{"formula": "monoclinic AsSeCl", "sg": "No. 12", "case": "under an applied pressure of 1 GPa", "xc": "r²SCAN+D3(BJ)", "lowest zone-center optical phonon frequency (negative if imaginary) [cm⁻¹]": 61.64}